Calculated properties

RPBE on rescaled PBEsol geometries gives a free-standing 0.98 nm diameter [110] nanowire of Pt (Fm-3m) (14 atoms per repeat) (remark: not checked against measurements) an energy per atom relative to the bulk crystal at 0 K of 0.595 eV atom⁻¹ and an effective surface energy γ_eff at 0 K (excess energy per nominal area) of 1.50 J/m².
r2SCAN predicts that a substrate-free layer, 0.73 nm thick, parallel to the (111) plane of cubic Mo (Im-3m) (8-atomic-layer-thick film) (remark: not checked against measurements) has an energy per atom relative to the bulk crystal at 0 K of 0.897 eV atom⁻¹ and an effective surface energy γ_eff at 0 K (excess energy per nominal area) of 3.33 J/m².
RPBE on rescaled r2SCAN geometries predicts that a free-standing 0.86 nm diameter [111] nanowire of W (Im-3m) (10 atoms per repeat) (remark: not checked against measurements) has an energy per atom relative to the bulk crystal at 0 K of 1.591 eV atom⁻¹ and an effective surface energy γ_eff at 0 K (excess energy per nominal area) of 3.38 J/m².
PBEsol on rescaled r2SCAN geometries predicts that an unsupported nanowire of diameter 0.61 nm with its axis along [110], made of cubic NiAl (Pm-3m) (Al5Ni5 per period, 10 atoms in total) (remark: not checked against measurements) has an energy per atom relative to the bulk crystal at 0 K of 1.212 eV atom⁻¹ and an effective surface energy γ_eff at 0 K (excess energy per nominal area) of 2.51 J/m².
r2SCAN predicts that an unsupported nanowire of diameter 0.98 nm with its axis along [110], made of cubic RuAl (Pm-3m) (Al12Ru12 per period, 24 atoms in total) (remark: not checked against measurements; magnetic here, unlike the bulk, perhaps spuriously) has an energy per atom relative to the bulk crystal at 0 K of 0.922 eV atom⁻¹ and an effective surface energy γ_eff at 0 K (excess energy per nominal area) of 2.73 J/m².